DFT results

Sc2Ir3Al9 (Cmcm) by DFT (r2SCAN) => volume per atom 15.9 Å³/atom
lanthanum (#12) by r2SCAN+rVV10 => formation energy from the elements -0.02 eV/atom
magnesium silver antimonide (1 0 0) surface (#216) by RPBE => ΔE_H (RPBE) 0.17 eV
germanium monosulfide (#62) by r2SCAN+D4 => formation energy from the elements -0.27 eV/atom; vs experimental value: GeS (orthorhombic, Pnma): formation enthalpy -69 kJ/mol
cobalt nickel telluride Co12Ni9Te4 (#63) by DFT (r2SCAN) => crystal density 8.09 g/cc, decomposition energy (negative if stable) 42 meV atom⁻¹, E_coh 4.34 eV/atom, D(EF) 0.59 per eV per atom
palladium zinc aluminum arsenide PdZnAl4As4 (#82) by DFT (r2SCAN) => shear modulus 25 GPa, Young's modulus E 68 GPa
manganese(II) hexafluoroarsenate (#4) by r2SCAN+U+rVV10 => formation energy from the elements -2.43 eV/atom
LiFeAs2O7 (C2) by r2SCAN+U => magnetic moment per atom 0.00 μ_B/atom